Simulation summary

Calculations on Ti3VAl2C2 [P3m1] (-1% biaxial strain in the (0001) plane) with DFT (r2SCAN) yield a strain perpendicular to the (0001) plane of 0.557 %. Calculations on HfZrTiN3 [P3m1] (-0.8% equibiaxial strain in (0001)) with DFT (r2SCAN) yield a strain perpendicular to the (0001) plane of 0.582 %. With DFT-PBE, we obtain for Sn3GeSi [R3m] (-1% equibiaxial strain in (0001)) a strain perpendicular to the (0001) plane of 0.602 %. Calculations on HfCo6Ge6 [P6/mmm] (-2.4% biaxial strain in the (0001) plane) with DFT-PBEsol yield a strain perpendicular to the (0001) plane of 1.269 %. Calculations on Rb4PtPdF12 [R-3m] (-2.4% equibiaxial strain in (0001)) with DFT-PBE yield a strain perpendicular to the (0001) plane of 2.151 %. With DFT-PBE, we obtain for Al2InGaO6 [R3] (-1% biaxial strain in the (0001) plane) a strain perpendicular to the (0001) plane of 0.643 %. Calculations on V2CO [R-3m] (+2% biaxial strain in the (0001) plane) with DFT-PBEsol yield a strain perpendicular to the (0001) plane of -1.556 %. With r²SCAN+D3(BJ), we obtain for NbMo2S3Se3 [P3m1] (+1.5% equibiaxial strain in (0001)) a strain perpendicular to the (0001) plane of -0.660 %. Calculations on CdNiO2 [R-3m] (-1.2% equibiaxial strain in (0001)) with DFT-PBE yield a strain perpendicular to the (0001) plane of 1.334 %. Calculations on WAlN2 [P3m1] (-1.5% biaxial strain in the (0001) plane) with DFT-PBE yield a strain perpendicular to the (0001) plane of 0.821 %. With DFT-PBE, we obtain for LaY4N5 [R-3m] (+1% equibiaxial strain in (0001)) a strain perpendicular to the (0001) plane of -0.512 %. Calculations on Li2TaNbO6 [R-3] (-1% equibiaxial strain in (0001)) with DFT-PBEsol yield a strain perpendicular to the (0001) plane of 0.736 %. Calculations on NbWMo2S8 [P3m1] (+2.25% equibiaxial strain in (0001)) with PBE+D3(BJ) yield a strain perpendicular to the (0001) plane of -0.632 %. Calculations on Be2YN2Cl [P-6m2] (+1.6% equibiaxial strain in (0001)) with DFT-PBE yield a strain perpendicular to the (0001) plane of -0.160 %. Calculations on anti-CdCl2-type Cs2O [R-3m] (-1% biaxial strain in the (0001) plane) with DFT-PBEsol yield a strain perpendicular to the (0001) plane of 1.168 %. With r²SCAN+rVV10, we obtain for trigonal GST147 (+1.2% equibiaxial strain in (0001)) a strain perpendicular to the (0001) plane of -1.326 %.